DFT results

## MgCdSSe in P3m1
WC results
calculated smallest direct gap: 1.595 eV

## In4BAs2Sb3 in Cm, neutral Sb vacancy (next to 4 In), 30-atom cell, from the pure elements
PBEsol results
formation energy: 1.16 eV

## Ba2Bi3 in Immm, no. 71
PBEsol results
density of states within about 0.2 eV of the Fermi level: 0.446 states/eV per atom

## cubic O3SrTi in Pm-3m, no. 221, In_{Ti}, 14.3% In
PBEsol results
lattice constant a: 3.937 Å
mean distance from the doped site to its 6 nearest neighbours: 2.092 Å
change in volume per atom: 3.212 %

## C2Si(11-20) surface in P3m1, no. 156, 8.8 Å film
PBEsol results
surface energy: 2.22 J/m2

## Cd4PbSe5 in Imm2, no. 44
HSE06@PBE results
calculated smallest direct gap: 1.946 eV

## Cd2SeTe in P3m1, no. 156, P_{Te}, 1 in 9
PBEsol results
substitution energy: 1.33 eV

## Mo3S5Se3W in Pm, no. 6, v_{Mo}[0] (next to 4 S and 2 Se), 24-atom cell, from the pure elements
PBEsol results
remark: doubtful: it includes the strain energy of another functional's geometry
formation energy: 5.83 eV